Simulation summary

a collision-limit estimate on r2SCAN-D4//PBE0-D3(BJ) predicts that the gas-phase reaction ZrCpBr3 → ZrCpBr2 + Br (remark: not checked against measurements) has a log10 k∞ (s⁻¹), upper bound, 200 °C of -26.5, a log10 k∞ (s⁻¹), upper bound, 300 °C of -19.0 and a log10 k∞ (s⁻¹), upper bound, 400 °C of -13.7. a collision-limit estimate on ωB97M(2)//PBE0-D3(BJ) predicts that the gas-phase reaction NbCl5(NH3) → NbCl5 + NH3 (remark: not checked against measurements) has a log10 k∞ (s⁻¹), upper bound, 200 °C of 4.9, a log10 k∞ (s⁻¹), upper bound, 300 °C of 7.0 and a log10 k∞ (s⁻¹), upper bound, 400 °C of 8.4. a collision-limit estimate on PBE0-D3(BJ) gives the gas-phase reaction LaCp2Me → LaCp2 + Me (remark: not checked against measurements) a log10 k∞ (s⁻¹), upper bound, 200 °C of -10.1, a log10 k∞ (s⁻¹), upper bound, 300 °C of -5.3 and a log10 k∞ (s⁻¹), upper bound, 400 °C of -1.9. a collision-limit estimate on ωB97M(2)//PBE0-D3(BJ) predicts that the gas-phase reaction Ti(NEtMe)(OMe)3 → Ti(OMe)3 + NEtMe (remark: not checked against measurements) has a log10 k∞ (s⁻¹), upper bound, 200 °C of -12.3, a log10 k∞ (s⁻¹), upper bound, 300 °C of -6.6 and a log10 k∞ (s⁻¹), upper bound, 400 °C of -2.6. a collision-limit estimate on ωB97M(2)//PBE0-D3(BJ) gives the gas-phase reaction CoMe(CO)4 → CoMe(CO)3 + CO (remark: not checked against measurements; a ground state's spin is unsure) a log10 k∞ (s⁻¹), upper bound, 200 °C of -0.6 and a log10 k∞ (s⁻¹), upper bound, 300 °C of 2.7. a collision-limit estimate on ωB97M(2)//PBE0-D3(BJ) predicts that the gas-phase reaction [In(CF3)3]2 → 2 In(CF3)3 (remark: not checked against measurements) has a log10 k∞ (s⁻¹), upper bound, 200 °C of 10.6 and a log10 k∞ (s⁻¹), upper bound, 300 °C of 12.3. a collision-limit estimate on ωB97M-V//PBE0-D3(BJ) gives the gas-phase reaction TiPhCl3 → TiCl3 + Ph (remark: not checked against measurements; unsure, as CCSD(T) disagrees) a log10 k∞ (s⁻¹), upper bound, 300 °C of -2.9 and a log10 k∞ (s⁻¹), upper bound, 400 °C of 0.3. a collision-limit estimate on CCSD(T)//PBE0-D3(BJ) gives the gas-phase reaction V(vinyl)Cl3 → VCl3 + vinyl (remark: not checked against measurements; the program warned about an electronic state) a log10 k∞ (s⁻¹), upper bound, 200 °C of -5.2, a log10 k∞ (s⁻¹), upper bound, 300 °C of -1.1 and a log10 k∞ (s⁻¹), upper bound, 400 °C of 1.8.